Calculated properties

r2SCAN meta-GGA run on LaRh6GeSi3 (P-6m2) finished: reflectance at 450 nm = 49 %, reflectance at 550 nm = 52 %, reflectance at 633 nm = 56 %, reflectance at 650 nm = 57 %
r2SCAN meta-GGA run on TaRh2 (C2/m) finished: reflectance at 450 nm = 58 %, reflectance at 550 nm = 56 %, reflectance at 633 nm = 55 %, reflectance at 650 nm = 55 %